Within GW (G0W0 from PBE), tetragonal BeS (beryllium sulfide) (P42/mnm, #136) is found to have a computed direct gap Eg,dir of 5.470 eV.